DFT results

Calculations on substitutional Cr on the Si site in alpha-quartz silicon(IV) oxide (charge +1, spin 1/2, about C2 symmetry, nucleus: O with 1 Si at 1.67 Å and 1 Cr at 1.68 Å, 1.68 Å from the atom with the most spin, mean of 2 alike) with HSE06 yield an isotropic hyperfine interaction with the oxygen-17 nucleus of 0.36 MHz, a ¹⁷O anisotropic HFCC A_aniso (A∥ = A_iso + 2A_aniso) of -11.3 MHz, a ¹⁷O CQ of -4.34 MHz, a quadrupole asymmetry parameter of 0.72, a spin density integrated over the atom's Voronoi cell of 0.020 electrons and an integrated p spin density inside the atomic PAW sphere of 0.009 electrons.
With r2SCAN on HSE06 geometries, we obtain for substitutional Ta on the Hf site in baddeleyite-type hafnium(IV) oxide (charge 0, spin 1/2, about C1 symmetry, nucleus: O with 2 Hf at 2.04 to 2.14 Å and 1 Ta at 2.05 Å, 2.05 Å from the atom with the most spin) (remark: in a test radical the isotropic part was over 25% off the all-electron value) an isotropic hyperfine interaction with the oxygen-17 nucleus of 0.33 MHz and a ¹⁷O anisotropic HFCC A_aniso (A∥ = A_iso + 2A_aniso) of -2.91 MHz.
Calculations on Fe at an interstitial site in corundum (aluminum(III) oxide) (charge -1, spin 1/2, about C1 symmetry, nucleus: O with 3 Al at 1.73 to 1.87 Å, 2.77 Å from the atom with the most spin) with PBEsol on HSE06 geometries (remark: this charge is never the stable one) yield an isotropic hyperfine interaction with the oxygen-17 nucleus of 23.4 MHz, a ¹⁷O anisotropic HFCC A_aniso (A∥ = A_iso + 2A_aniso) of 1.25 MHz and a spin density integrated over the atom's Voronoi cell of -0.016 electrons.
With HSE06, we obtain for substitutional La on the Zr site in HfZrO4 (hafnium zirconate) [#7] (polar orthorhombic phase, Hf and Zr in alternate (001) planes, charge +2, spin 3/2, about C1 symmetry, nucleus: O with 1 O at 2.09 Å, 2 Zr at 2.20 to 2.27 Å and 2 Hf at 2.21 to 2.32 Å, 6.37 Å from the atom with the most spin) (remark: a lower, rearranged state exists; the ground state is unsure; the defect's images may have set the spin's place) an isotropic hyperfine interaction with the oxygen-17 nucleus of -23.4 MHz, a ¹⁷O anisotropic HFCC A_aniso (A∥ = A_iso + 2A_aniso) of -21.5 MHz, a ¹⁷O CQ of -6.34 MHz, a quadrupole asymmetry parameter of 0.22, a spin density integrated over the atom's Voronoi cell of 0.394 electrons and a site-projected net spin of s character (PAW sphere) of 0.011 electrons.